First-principles data

[r2SCAN meta-GGA] Cu in place of Al at the RuAl(110) / TaN(0001) (WC-type, Ta-terminated) coincidence interface, substitution at the most open Al site, coverage one solute per 1.51 nm², 6 and 10 surface cells matched, relative rotation 24.7°, TaN strained 1.6% and -0.5% (remark: not checked against measurements; an idealized interface, with no sites tried inside the TaN): segregation energy from a substitutional site in bulk RuAl (negative if bound) = -0.44 eV
[r2SCAN meta-GGA] Si substituting for Ru at the coincidence interface of RuAl(110) with O-terminated α-quartz SiO2(0001), substituting on the most compressed Ru site, one solute atom per 1.26 nm², matched at 10:6 surface cells, rotated by 0°, SiO2 strained by 1.1% and -1% (remark: not checked against measurements; an idealized interface, with no sites tried inside the SiO2; the partner has distorted; may not be fully relaxed; the host has moments that may be an artifact; the interface was relaxed in a higher electronic state): segregation energy from a substitutional site in bulk RuAl (negative if bound) = -0.78 eV
[DFT (PBEsol)] Ni substituting for Ru at the coincidence interface of RuAl(110) with N-terminated TiN(111), area per solute 1.64 nm², supercell with 13:21 surface cells, rotation angle 11.3°, in-plane strains in TiN of 1.7% and -1.2% (remark: not checked against measurements; an idealized interface, with no sites tried inside the TiN): segregation energy from a substitutional site in bulk RuAl (negative if bound) (most stable site) = -0.41 eV